Computed values

[r2SCAN+rVV10] AgGaTeSe (I2₁2₁2₁, orthorhombic), for T = 300 K: Λ_median of heat-carrying phonons = 4.1 nm, median v_g of heat-carrying phonons = 1.3 km s⁻¹, median heat-carrier lifetime = 3.7 ps
[r2SCAN+rVV10] Na₃DyCl₆ (P2₁/c, monoclinic): average Na vibrational frequency ω_av = 139 1/cm, average Dy vibrational frequency ω_av = 109 1/cm, average Cl vibrational frequency ω_av = 151 1/cm
[r2SCAN] TiSn₂O₄ (P4₂/mbc, tetragonal): average LO phonon energy = 50 meV
[r2SCAN and r2SCAN+rVV10] Al(OH)₂Cl·2H₂O (C2/c, monoclinic): frequency of the highest polar LO mode = 3758 1/cm
[HSE06 with spin–orbit coupling] RbInW₂O₈ (P3̄m1, trigonal), hole transport: 900 K Seebeck coefficient when doped to 1e+18 carriers per cubic centimeter = 852 uV/K, 900 K Seebeck coefficient when doped to 1e+19 carriers per cubic centimeter = 654 uV/K, 900 K Seebeck coefficient when doped to 1e+20 carriers per cubic centimeter = 455 uV/K, 900 K Seebeck coefficient when doped to 1e+21 carriers per cubic centimeter = 257 uV/K
[r2SCAN+rVV10] In2SbAs (P-4m2), at 600 K: κ_lat = 5.1 W/mK, phonon thermal conductivity of the isotopically pure crystal = 5.1 W/mK, lattice thermal conductivity of a polycrystal with 100 nm grains = 2.8 W/mK, lattice thermal diffusivity α_L = 3.9 mm²/s, constant-volume heat capacity = 1.31 MJ/(m³ K), heat-capacity-weighted anharmonic linewidth-to-frequency ratio in percent = 2.7
[r2SCAN+U] Cr₂SnTeO₈ (Cmmm, orthorhombic), for T = 600 K: frequency at which the normalised accumulated lattice thermal conductivity reaches 50% = 98 1/cm, frequency at which the normalised accumulated lattice thermal conductivity reaches 90% = 258 1/cm
[HSE06 with spin–orbit coupling] strontium zinc oxide (SrZnO₂) (P3₁21, trigonal), hole transport: 300 K Seebeck coefficient when doped to 1e+18 carriers per cubic centimeter = 744 uV/K, 300 K Seebeck coefficient when doped to 1e+19 carriers per cubic centimeter = 546 uV/K, 300 K Seebeck coefficient when doped to 1e+20 carriers per cubic centimeter = 351 uV/K, 300 K Seebeck coefficient when doped to 1e+21 carriers per cubic centimeter = 175 uV/K
[HSE06 with spin–orbit coupling] BaAgAuSe₂ (Cmme, orthorhombic), hole transport: max. power factor/τ (T = 300 K) = 3.3 ×10¹⁰ W/(m K² s), max. power factor/τ (T = 600 K) = 8.7 ×10¹⁰ W/(m K² s), max. power factor/τ (T = 900 K) = 15 ×10¹⁰ W/(m K² s)
[r2SCAN] Cd₂GeAs₄ (Pnma, orthorhombic), for T = 600 K: Λ_median of heat-carrying phonons = 56 nm, median v_g of heat-carrying phonons = 1.7 km s⁻¹, median heat-carrier lifetime = 27 ps
[r2SCAN] MgAs₂O₆ (P3̄1m, trigonal), for T = 300 K: lattice thermal conductivity κ_L in the a direction = 25 W/mK, lattice thermal conductivity along [010] = 25 W/mK, lattice thermal conductivity along the c axis = 9.4 W/mK
[r2SCAN+U] Mg₂CoF₆ (R3, rhombohedral): maximum phonon wavenumber = 587 1/cm, highest LO phonon frequency at Γ = 587 1/cm, first moment of the normalized phonon density of states = 305 1/cm, Debye temperature from the first moment of the phonon density of states = 585 K, largest phonon band gap = 8 1/cm, ZPE = 56.7 meV atom⁻¹